Simulation summary

With ωB97X-D3(BJ), we obtain for gaseous ReO3(OMe) (name: methoxotrioxorhenium) a ZPE of 1.428 eV.

Calculations on gaseous HfF2⁻ (doublet, anion of: hafnium difluoride) with ωB97X-D3(BJ) yield a ZPE of 0.068 eV.

With ωB97X-D3(BJ), we obtain for gaseous MnI(CO)3⁻ (doublet, anion of: tricarbonyliodomanganese) a ZPE of 0.681 eV, a lowest harmonic vibrational frequency of 34 cm^-1 and an ω_max (harmonic) of 2059 cm^-1.

Calculations on gaseous SiF(NCO)⁻ (doublet, anion of: fluoro(isocyanato)silicon) with ωB97X-D3(BJ) yield a ZPE of 0.410 eV, a lowest harmonic vibrational frequency of 67 cm^-1 and an ω_max (harmonic) of 2335 cm^-1.

With ωB97X-D3(BJ), we obtain for gaseous CaH2⁺ (doublet, rearranged, cation of: calcium dihydride) a ZPE of 0.314 eV.

With ωB97X-D3(BJ), we obtain for gaseous SnMe(NH2)⁻ (doublet, anion of: amido(methyl)tin) a ZPE of 1.603 eV, a lowest harmonic vibrational frequency of 110 cm^-1 and an ω_max (harmonic) of 3590 cm^-1.

With ωB97X-D3(BJ), we obtain for gaseous ReOF⁻ (doublet, anion of: fluorooxorhenium) a ZPE of 0.111 eV.

With ωB97X-D3(BJ), we obtain for gaseous Al(iPr)Cl2⁻ (doublet, anion of: dichloro(isopropyl)aluminium) a ZPE of 2.601 eV.

Calculations on gaseous Ge(GeH3)Cl3 (name: trichloro(germyl)germane) with ωB97X-D3(BJ) yield a ZPE of 0.775 eV, a lowest harmonic vibrational frequency of 75 cm^-1 and an ω_max (harmonic) of 2221 cm^-1.

Calculations on gaseous SiF2I2⁻ (doublet, anion of: difluorodiiodosilane) with ωB97X-D3(BJ) yield a ZPE of 0.185 eV, a lowest harmonic vibrational frequency of 68 cm^-1 and an ω_max (harmonic) of 844 cm^-1.

Calculations on gaseous RhBr3 (name: rhodium tribromide) with ωB97X-D3(BJ) (remark: a ground state's spin is unsure) yield a ZPE of 0.072 eV.

Calculations on gaseous GeOCl2 (name: dichlorooxogermanium) with ωB97X-D3(BJ) yield a ZPE of 0.156 eV.

Calculations on gaseous TaHF2 (name: difluorohydridotantalum) with ωB97X-D3(BJ) (remark: a ground state's spin is unsure) yield a ZPE of 0.258 eV.

With ωB97X-D3(BJ), we obtain for gaseous TiCl(NH3)⁻ (triplet, anion of: amminechlorotitanium) a ZPE of 1.002 eV, a lowest harmonic vibrational frequency of 73 cm^-1 and an ω_max (harmonic) of 3449 cm^-1.

With ωB97X-D3(BJ), we obtain for gaseous ZrCl3(OtBu)⁺ (doublet, cation of: (tert-butoxo)trichlorozirconium) a ZPE of 3.452 eV.

With ωB97X-D3(BJ), we obtain for gaseous NI (name: nitrogen monoiodide) a ZPE of 0.040 eV and a vibrational frequency (harmonic) of 646 cm^-1.

With ωB97X-D3(BJ), we obtain for gaseous BH(OMe)2⁺ (doublet, cation of: dimethoxyborane) a ZPE of 2.590 eV.

Calculations on gaseous ZnMe(OPh) (name: methyl(phenoxo)zinc) with ωB97X-D3(BJ) yield a ZPE of 3.563 eV.

Calculations on gaseous GeH2(SMe2)⁺ (doublet, cation of: (dimethyl sulfide)dihydridogermanium) with ωB97X-D3(BJ) yield a ZPE of 2.533 eV.

With ωB97X-D3(BJ), we obtain for gaseous Ir(PH3) (name: (phosphine)iridium) a ZPE of 0.745 eV, a lowest harmonic vibrational frequency of 369 cm^-1 and an ω_max (harmonic) of 2475 cm^-1.

With ωB97X-D3(BJ), we obtain for gaseous MoCl4(NCMe)⁺ (doublet, cation of: (acetonitrile)tetrachloromolybdenum) a ZPE of 1.457 eV.

With ωB97X-D3(BJ), we obtain for gaseous NI3⁺ (doublet, cation of: nitrogen triiodide) a ZPE of 0.126 eV.

With ωB97X-D3(BJ), we obtain for gaseous GaMe(NCO) (name: (isocyanato)(methyl)gallium) a ZPE of 1.323 eV, a lowest harmonic vibrational frequency of 56 cm^-1 and an ω_max (harmonic) of 3189 cm^-1.

With ωB97X-D3(BJ), we obtain for gaseous AlH2(NEt2) (name: (diethylamido)dihydridoaluminium) a ZPE of 4.193 eV.

Calculations on gaseous InMe(OiPr)⁻ (singlet, anion of: isopropoxo(methyl)indium) with ωB97X-D3(BJ) yield a ZPE of 3.552 eV.

Calculations on gaseous PCl5⁺ (doublet, in loosely held pieces, cation of: phosphorus pentachloride) with ωB97X-D3(BJ) yield a ZPE of 0.226 eV, a lowest harmonic vibrational frequency of 39 cm^-1 and an ω_max (harmonic) of 688 cm^-1.

With ωB97X-D3(BJ), we obtain for gaseous SnH2(py)⁻ (doublet, anion of: dihydrido(pyridine)tin) a ZPE of 2.691 eV.

With ωB97X-D3(BJ), we obtain for gaseous InMeBr⁺ (singlet, cation of: bromo(methyl)indium) a ZPE of 1.012 eV, a lowest harmonic vibrational frequency of 100 cm^-1 and an ω_max (harmonic) of 3201 cm^-1.

Calculations on gaseous Ti(OMe) (name: methoxotitanium) with ωB97X-D3(BJ) (remark: a ground state's spin is unsure) yield a ZPE of 1.107 eV, a lowest harmonic vibrational frequency of 21 cm^-1 and an ω_max (harmonic) of 3070 cm^-1.

With ωB97X-D3(BJ), we obtain for gaseous BiI (name: bismuth monoiodide) a ZPE of 0.012 eV and a vibrational frequency (harmonic) of 200 cm^-1.

With ωB97X-D3(BJ), we obtain for gaseous triazole⁺ (doublet, cation of: 1,2,4-triazole) a ZPE of 1.595 eV, a lowest harmonic vibrational frequency of 512 cm^-1 and an ω_max (harmonic) of 3545 cm^-1.

Calculations on gaseous HfOBr2⁺ (doublet, cation of: dibromooxohafnium) with ωB97X-D3(BJ) yield a ZPE of 0.097 eV.